Simulation summary

compound  system  method  remark  ⁹¹Zr Fermi contact term A_iso [MHz]
m-ZrO2  hydrogen in an interstitial position next to hydrogen in an interstitial position (H_i–H_i), charge -1, spin 1/2, about C1 symmetry, nucleus: Zr with 7 O at 2.11 to 2.29 Å and 1 H at 2.40 Å, with the most spin  PBEsol on HSE06 geometries  hardly checked against measurements for such a metal; this charge is never the stable one; much of the isotropic part may be the PAW potential's error; the isotropic part is numerically unsure by about 3 MHz; the orbital term is left out, and may be large; the isotropic part lacks core polarization  37.6